Calculated properties

When the gas-phase dissociative ionization e⁻ + HfCl4(thf) → HfCl4⁺ + THF + 2 e⁻ (thf: tetrahydrofuran) is calculated with r2SCAN-D4//ωB97X-D3(BJ) (remark: not checked against measurements), the thermochemical threshold at 0 K is 12.12 eV.
When the gas-phase dissociative electron attachment e⁻ + AlCl2(OtBu) → AlCl(OtBu)⁻ + Cl is calculated with PBE0-D3(BJ)//ωB97X-D3(BJ) (remark: not checked against measurements), the thermochemical threshold at 0 K is 3.07 eV.
When the gas-phase dissociative electron attachment e⁻ + Ti(iPr)(OMe)3 → Ti(iPr)(OMe)2 + OCH3⁻ is calculated with ωB97M-V//ωB97X-D3(BJ) (remark: not checked against measurements), the thermochemical threshold at 0 K is 2.84 eV.
We ran CCSD(T)//ωB97X-D3(BJ) on the gas-phase dissociative electron attachment e⁻ + PH2(OMe) → PH(OMe) + H⁻ (remark: not checked against measurements) and found that its thermochemical threshold at 0 K is 2.58 eV.
We ran B2GP-PLYP-D3(BJ)//ωB97X-D3(BJ) on the gas-phase DEA reaction RhH(PF3)3 + e⁻ → Rh(PF3)3 + H⁻ (remark: not checked against measurements) and found that its thermochemical threshold at 0 K is 2.64 eV.
When the gas-phase dissociative ionization e⁻ + SbPhCl2 → SbPhCl⁺ + Cl + 2 e⁻ is calculated with PBE0-D3(BJ)//ωB97X-D3(BJ) (remark: not checked against measurements), the thermochemical threshold at 0 K is 10.73 eV.
When the gas-phase dissociative ionization e⁻ + Hf(OMe)4(PH3) → Hf(OMe)4 + PH3⁺ + 2 e⁻ is calculated with PBE0-D3(BJ)//ωB97X-D3(BJ) (remark: not checked against measurements), the thermochemical threshold at 0 K is 9.83 eV.
We ran CCSD(T)//ωB97X-D3(BJ) on ion-pair production in the gas phase (e + GaFCl2 → GaCl2⁺ + F⁻ + e) (remark: not checked against measurements) and found that its thermochemical threshold at 0 K is 10.06 eV.
We ran r2SCAN-D4//ωB97X-D3(BJ) on the gas-phase electron-impact dissociative ionization AsH(OH) + e⁻ → OH⁺ + AsH + 2e⁻ (remark: not checked against measurements) and found that its thermochemical threshold at 0 K is 16.23 eV.
When the gas-phase dissociative ionization e⁻ + SbH2(NMe2) → SbH(NMe2)⁺ + H + 2 e⁻ is calculated with CCSD(T)//ωB97X-D3(BJ) (remark: not checked against measurements), the thermochemical threshold at 0 K is 9.30 eV.
When the gas-phase dissociative ionization e⁻ + Ru(CO)3(OH2) → Ru(CO)2(OH2) + CO⁺ + 2 e⁻ is calculated with B2GP-PLYP-D3(BJ)//ωB97X-D3(BJ) (remark: not checked against measurements), the thermochemical threshold at 0 K is 15.66 eV.
We ran ωB97M-V//ωB97X-D3(BJ) on the electron-induced heterolytic dissociation RuCl(CO)4 → RuCl(CO)3⁻ + CO⁺ in the gas phase (remark: not checked against measurements) and found that its thermochemical threshold at 0 K is 12.54 eV.
When the gas-phase dissociative electron attachment e⁻ + Nb(NEt2)2 → Nb(NEt2) + NEt2⁻ is calculated with B2GP-PLYP-D3(BJ)//ωB97X-D3(BJ) (remark: not checked against measurements), the thermochemical threshold at 0 K is 3.17 eV.
We ran B2GP-PLYP-D3(BJ)//ωB97X-D3(BJ) on the Cl-loss channel forming ZrO⁻ in DEA to gaseous ZrOCl (remark: not checked against measurements) and found that its thermochemical threshold at 0 K is 3.78 eV.
We ran B2GP-PLYP-D3(BJ)//ωB97X-D3(BJ) on the gas-phase ion-pair formation e⁻ + Zr(OMe)2 → Zr(OMe)⁺ + OCH3⁻ + e⁻ (remark: not checked against measurements; a ground state's spin is unsure) and found that its thermochemical threshold at 0 K is 9.37 eV.
We ran B2GP-PLYP-D3(BJ)//ωB97X-D3(BJ) on the gas-phase ion-pair formation e⁻ + GeH2(OMe)2 → GeH2(OMe)⁻ + OCH3⁺ (rearranged) + e⁻ (remark: not checked against measurements) and found that its thermochemical threshold at 0 K is 9.36 eV.